Within r2SCAN-D4//ωB97X-D3(BJ), the dipolar dissociation (DD) channel e⁻ + Ta(OH)₂ → [OH]⁻ + [Ta(OH)]⁺ + e⁻ (gas phase) (remark: not checked against measurements; a ground state's spin is unsure) is found to have a 0 K thermochemical threshold energy of 11.00 eV.

The reaction H* + Br* → HBr(g) (recombinative desorption) at the two atoms of one dimer (Si-H and Ge-Br) on otherwise hydrogen-covered silicon (001)-(2×1) surface (surface cell area 2.36 nm²) was studied in ωB97M-V//r2SCAN+rVV10 with a CCSD(T) cluster correction (remark: not checked against measurements), where its overall reaction energy, products separated equals 2.71 eV, its ΔE(ads. products), pre-desorption reaction energy equals 2.50 eV and its energy of desorption of the gaseous product equals 0.21 eV.

Within PBEsol + spin-orbit coupling + Landauer transport, the Σ43 (335)[1-10] symmetric tilt grain boundary in rock-salt HfN (remark: the same calculation in r2SCAN missed its lab check on pure metals' clean boundaries) is found to have an area-normalized resistance of 2.30 fΩ m², a mean probability of electron backscattering at the interface of 72.6 % and a ballistic Landauer conductance per unit area of 0.3155 ×10¹⁵ S/m².

Ti_Mo with an adjacent S vacancy in freestanding single-layer 2H-MoS₂ was studied in r2SCAN+rVV10 (remark: such values missed their lab check), where its ε(+/0) − E_v equals -0.19 eV, its E_c − ε(+/0) equals 1.96 eV, its absolute (+1/0) transition level (vacuum level = 0) equals -6.35 eV, its ε(0/-) − E_v equals 0.84 eV, its E_c − ε(0/-) equals 0.93 eV and its absolute (0/-1) transition level (vacuum level = 0) equals -5.32 eV.